DFT results

Compound; Space group; System; Functional; Remark; Result
La6SbBi5; C2/m; (010) surface, 20.8 Å film; r2SCAN; -; specific surface energy 0.94 J m-2
tetragonal Ba₃EuH₄Cl₄; I4mm; -; PBEsol; -; cell volume per atom 21.1 A^3/atom
tetragonal HfTa₄Nb₅; P4/mmm; -; PET-OMat-S (machine-learned potential); -; "elastic tensor component C44 12.83 GPa; Poisson's ratio (Hill) 0.441; longitudinal sound speed in the polycrystalline material 3.880 km/s; polycrystalline transverse sound velocity 1.258 km/s; Debye temperature (elastic) 160.8 K"
tetragonal Hf₂Ni₉As; P4/mmm; Mo incorporated on the Hf sublattice (Mo_{Hf}), substituted fraction x = 1/8; r2SCAN+SOC; doubtful: it includes the strain energy of another functional's geometry; substitution energy 2.37 eV
monoclinic Rb₄IrO₄; C2/m; -; HSE06; doubtful: two programs disagree under PBEsol; net magnetization 0.33 μB/atom
monoclinic Ni₂GaS₃(010) slab; Cc; film 5.4 angstroms in thickness; r2SCAN+rVV10; -; DOS near E_F (about ±0.2 eV) 0.947 states/eV per atom
tetragonal nickel germanide (NiGe); P4/nmm; Cu incorporated on the Ni sublattice (Cu_{Ni}), substituted fraction x = 1/16; rVV10; -; DOS near E_F (about ±0.4 eV) 0.384 states/eV per atom
orthorhombic Sc₅PBi₂As₂; Imm2; -; PET-OMat-S (machine-learned potential); -; bulk elastic modulus 73 GPa
cubic Cs₂KRhF₆; Fm3̄m; Ba incorporated on the K sublattice (Ba_{K}), substituted fraction x = 1/4; HSE06; -; "theoretical maximum gap around the Fermi energy 3.080 eV; theoretical occupied-unoccupied gap 0.000 eV; net μ_spin per cell 1 Bohr magnetons; highest spin moment of any atom 0.269 Bohr magnetons"
trigonal Ba₃Cu₄P₄; P3̄m1; neutral B interstitial (Bᵢ), 33-atom supercell; PBEsol; -; DOS near E_F (about ±0.4 eV) 0.321 states/eV per atom
tetragonal Fr₃LuF₆; I4/m; neutral interstitial Lu (Luᵢ), 30-atom supercell; PBEsol; -; "theoretical maximum gap around the Fermi energy 3.682 eV; theoretical occupied-unoccupied gap 0.000 eV"
trigonal Nb₃TiC₂Ge₂; P3m1; vanadium incorporated on the Ti sublattice, substituted fraction x = 1/4; r2SCAN; -; DOS near E_F (about ±0.4 eV) 0.444 states/eV per atom
cubic NaLaOsH₆; F4̄3m; Ca incorporated on the Na sublattice (Ca_{Na}), substituted fraction x = 1/8; MS-PBEl; doubtful: it includes the strain energy of another functional's geometry; substitution energy 0.04 eV
tetragonal Hf₆FeNi(100) slab; I4/mmm; film 4.5 angstroms in thickness; PBEsol; -; work function Φ 3.83 eV
monoclinic Hf₄S₃Se₃Te₂; Cm; Cl incorporated on the Se sublattice (Cl_{Se}) (site 2 of 3), substituted fraction x = 1/6; rVV10; -; DOS near E_F (about ±0.4 eV) 0.287 states/eV per atom
rhombohedral Pd₃AuSb₈; R3̄; -; TASK; -; DOS near E_F (about ±0.4 eV) 0.303 states/eV per atom